DFT results

We ran GGA-PBE on Co substituting for Fe in LaFeSi (P4/nmm) (1 in 8) and found that its density of states within about 0.4 eV of the Fermi level is 0.800 states/eV per atom.
We ran GGA-PBE on Cd2La3Ca3 (#166) and found that its density of states within about 0.4 eV of the Fermi level is 1.327 states/eV per atom.